HSEsol run on Ba2O6ScTa in P4/mmm, P4/mmm-ordered, unlike-pair fraction 33% (remark: doubtful: it includes the strain energy of another functional's geometry) finished: energy relative to the Pmm2 order = 0.503 meV/atom
DFT (LDA) run on ordered MoS1.5Se0.5 in Pmn21 (remark: doubtful: it includes the strain energy of another functional's geometry) finished: energy relative to the Pmm2 order = -0.954 meV/atom
DFT-PBE run on WMoO6 in Cmcm, Cmcm order with 100% unlike pairs (remark: doubtful: the cells may differ in a second way, such as a distortion that only some of them made, so their differences needn't come from the stated change) finished: energy relative to the Pmm2 order = 2.605 meV/atom
PBE+D4 run on Al3AsIn3P3Sb2 in P1 (remark: doubtful: it includes the strain energy of another functional's geometry) finished: energy relative to the Pmm2 order = -5.086 meV/atom
DFT-PBEsol run on Ba2HfTiO6 in P4/mmm (remark: doubtful: the cells may differ in a second way, such as a distortion that only some of them made, so their differences needn't come from the stated change) finished: energy relative to the Pmm2 order = 2.647 meV/atom
DFT-r2SCAN run on In4P2AsSb in C2 finished: energy relative to the Pmm2 order = 0.121 meV/atom
PBE+D3 run on ordered InP0.5Sb0.5 in P-4m2, P-4m2-ordered, unlike-pair fraction 50% (remark: doubtful: it includes the strain energy of another functional's geometry) finished: energy relative to the Pmm2 order = -0.047 meV/atom
LAK run on Hg2MgSe4Zn in I-42m (remark: doubtful: it includes the strain energy of another functional's geometry) finished: energy relative to the Pmm2 order = 1.408 meV/atom
DFT-HSE06 run on ordered PbS0.25Se0.75 in Imma (remark: doubtful: it includes the strain energy of another functional's geometry) finished: energy relative to the Pmm2 order = -0.822 meV/atom